Computed values

At the rev-vdW-DF2 level, an ordered monolayer of the thiol C4H10S (R-SH → RS* + ½ H2, R = butyl) on clean niobium (110) surface (1-molecule cell, 4.34 molecules/nm²) (remark: this kind of calculation missed its lab check; such tilts were far too large) shows a polar angle of the tail axis measured from the substrate normal of 43 °.
According to rev-vdW-DF2, an ordered monolayer of the amine C18H39N (R-NH2 → RNH2*, R = octadecyl) on bare Ag(111) (4.63 molecules per nm², 1 per cell) (remark: this kind of calculation missed its lab check; such tilts were far too large) has a polar angle of the tail axis measured from the substrate normal of 37 °.